First-principles data

When Ta substituting for Sn in delta-AuSn in P63/mmc (1 in 16) is calculated with mBEEF, the electronic DOS in a window of about ±0.4 eV centered on the Fermi energy is 0.389 states/eV per atom. We ran DFT-PBEsol on a Zn-for-Si substitution (Zn_Si) in HfWSi in Pnma (1-in-8 replacement) and found that its electronic DOS in a window of about ±0.4 eV centered on the Fermi energy is 0.324 states/eV per atom. When a W-for-Hf substitution (W_Hf) (13-fold site) in Hf₃TaRu₂ in P4/mmm (1-in-12 replacement) is calculated with r²SCAN+SOC, the electronic DOS in a window of about ±0.4 eV centered on the Fermi energy is 0.568 states/eV per atom. When Pb substituting for As in SrRh2As2 in I4/mmm (1 in 10) is calculated with MS0, the electronic DOS in a window of about ±0.4 eV centered on the Fermi energy is 0.535 states/eV per atom. We ran DFT-r2SCAN on a Cl-for-Te substitution (Cl_Te) (site 2 of 2) in RhPd₃Te₆ in R3 (1-in-18 replacement) and found that its electronic DOS in a window of about ±0.4 eV centered on the Fermi energy is 0.524 states/eV per atom. We ran DFT-HSE06 on ordered LaAl₀.₅Ga₀.₅ in Cmcm and found that its electronic DOS in a window of about ±0.4 eV centered on the Fermi energy is 0.455 states/eV per atom, its GH is 37.68 GPa, its polycrystalline Young's modulus (Hill) is 92.68 GPa, its highest Γ-point phonon frequency of the simulation cell is 271.0 cm⁻¹, its Poisson's ratio (Voigt–Reuss–Hill average) is 0.230 and its speed of sound (longitudinal, polycrystalline) is 4.237 km s⁻¹. When a neutral Sc vacancy in CaSc2Cu9 in C2/m (36-atom cell) is calculated with DFT (LDA) (remark: doubtful: the k-mesh, or the interpolation on it, may be too coarse), the electronic DOS in a window of about ±0.4 eV centered on the Fermi energy is 0.583 states/eV per atom. When a neutral Ga monovacancy (v_Ga) (10-fold site) in V₅Ga₃ in Fmmm (cell size N_atoms = 32) is calculated with r²SCAN+SOC, the electronic DOS in a window of about ±0.4 eV centered on the Fermi energy is 0.683 states/eV per atom. We ran r²SCAN+rVV10 on a neutral Fe monovacancy (V_Fe) (14-fold site) in TiTa₂Fe₃ in P4/mmm (cell size N_atoms = 24) (remark: doubtful) and found that its electronic DOS in a window of about ±0.4 eV centered on the Fermi energy is 0.679 states/eV per atom, its spin polarization around the Fermi energy is 37.35 %, its net magnetic moment of the simulation cell (spin only) is 6.715 Bohr magnetons and its maximum local spin moment is 1.532 Bohr magnetons. We ran DFT-PBEsol on Y substituting for Zr in ZrTaCo4 in F-43m (1 in 4) and found that its electronic DOS in a window of about ±0.4 eV centered on the Fermi energy is 1.326 states/eV per atom, its spin polarization around the Fermi energy is -14.43 %, its net magnetic moment of the simulation cell (spin only) is 5.49 Bohr magnetons and its maximum local spin moment is 0.403 Bohr magnetons. We ran OFR2 on La₂NiPdZn in Cm and found that its electronic DOS in a window of about ±0.4 eV centered on the Fermi energy is 0.779 states/eV per atom. We ran DFT-HSE06 on a Mn-for-Pd substitution (Mn_Pd) in PdTe₅ in P2/m (1-in-4 replacement) and found that its electronic DOS in a window of about ±0.4 eV centered on the Fermi energy is 0.322 states/eV per atom, its spin polarization around the Fermi energy is 15.10 %, its net magnetic moment of the simulation cell (spin only) is 3.864 Bohr magnetons and its maximum local spin moment is 4.376 Bohr magnetons. We ran DFT (LDA) on Ta substituting for Sc in rock-salt ScS in Fm-3m (1 in 16) and found that its electronic DOS in a window of about ±0.4 eV centered on the Fermi energy is 0.586 states/eV per atom. When a Pt-for-Cu substitution (Pt_Cu) (next to 2 Cu and 4 Zn) in Ba₂Cu₄Zn₅ in C2/m (with 25% platinum) is calculated with M11-L, the electronic DOS in a window of about ±0.4 eV centered on the Fermi energy is 0.390 states/eV per atom. We ran DFT-HSE06 on a Cd-for-Au substitution (Cd_Au) in YAu₄ in C2/m (1-in-24 replacement) and found that its electronic DOS in a window of about ±0.4 eV centered on the Fermi energy is 0.210 states/eV per atom. We ran r²SCAN+SOC on Hf₄ZnAlN₂ in P6̄m2 and found that its electronic DOS in a window of about ±0.4 eV centered on the Fermi energy is 0.295 states/eV per atom. We ran vdW-DF2 on TiCo₂Al₅ in I4/mmm and found that its electronic DOS in a window of about ±0.4 eV centered on the Fermi energy is 0.490 states/eV per atom. When Ir₃RhSi₄ in Pm is calculated with HSEsol, the electronic DOS in a window of about ±0.4 eV centered on the Fermi energy is 0.273 states/eV per atom. When a neutral Ir monovacancy (V_Ir) (next to 1 Fe, 7 Ir and 4 Ru) in RuFeIr₄ in Pmmm (cell size N_atoms = 36) is calculated with DFT-r2SCAN, the electronic DOS in a window of about ±0.4 eV centered on the Fermi energy is 0.959 states/eV per atom, the spin polarization around the Fermi energy is -2.59 % and the maximum local spin moment is 3.118 Bohr magnetons. When a Ni-for-Ge substitution (Ni_Ge) in tantalum digermanide in P3₂12 (1-in-18 replacement) is calculated with AM05 (remark: doubtful: the average over energy may be far from the value at the Fermi level itself, and can even change the other way), the electronic DOS in a window of about ±0.4 eV centered on the Fermi energy is 0.344 states/eV per atom. When CaNi₄Si₆ in I4̄2m is calculated with DFT-r2SCAN, the electronic DOS in a window of about ±0.4 eV centered on the Fermi energy is 0.329 states/eV per atom. When gold is calculated with DFT-r2SCAN, the electronic DOS in a window of about ±0.4 eV centered on the Fermi energy is 0.304 states/eV per atom and the C44 is 26.00 GPa. In experiments on it, the C44 is 42 GPa (fcc, 298 K). We ran DFT-PBEsol on Pb substituting for Al in Rh3Al in I4/mmm (1 in 8) and found that its electronic DOS in a window of about ±0.4 eV centered on the Fermi energy is 0.899 states/eV per atom. We ran DFT-r2SCAN on a Hg-for-Ga substitution (Hg_Ga) in Ni₃Zn₃Ga in R3̄m (1-in-4 replacement) and found that its electronic DOS in a window of about ±0.4 eV centered on the Fermi energy is 0.426 states/eV per atom. When V₂MoAl in P4₂/mmc is calculated with rVV10, the electronic DOS in a window of about ±0.4 eV centered on the Fermi energy is 1.222 states/eV per atom. When TiMo₃Te₈ in Cm is calculated with r²SCAN+SOC, the electronic DOS in a window of about ±0.4 eV centered on the Fermi energy is 0.434 states/eV per atom. We ran DFT-r2SCAN on Cl substituting for P in Ti5SbP2 in I4/mcm (25% Cl) and found that its electronic DOS in a window of about ±0.4 eV centered on the Fermi energy is 0.564 states/eV per atom. When VCrB₂ in Amm2 is calculated with r²SCAN+SOC, the electronic DOS in a window of about ±0.4 eV centered on the Fermi energy is 0.498 states/eV per atom. We ran r²SCAN+SOC on a P-for-As substitution (P_As) in BaIr₂BAs in I4mm (1-in-5 replacement) and found that its electronic DOS in a window of about ±0.4 eV centered on the Fermi energy is 0.312 states/eV per atom. We ran DFT-PBEsol on Mo substituting for Zr (site 4 of 4) in ZrTiN2 in P4mm (25% Mo) and found that its electronic DOS in a window of about ±0.4 eV centered on the Fermi energy is 0.477 states/eV per atom. We ran DFT-PBEsol on 1T-titanium diselenide and found that its electronic DOS in a window of about ±0.4 eV centered on the Fermi energy is 0.386 states/eV per atom. When a neutral Mo monovacancy (v_Mo) in VMo₂NbSe₈ in P6̄m2 (cell size N_atoms = 36) is calculated with DFT-HSE06, the electronic DOS in a window of about ±0.4 eV centered on the Fermi energy is 0.175 states/eV per atom, the spin polarization around the Fermi energy is 3.18 %, the net magnetic moment of the simulation cell (spin only) is 10.01 Bohr magnetons and the maximum local spin moment is 1.418 Bohr magnetons.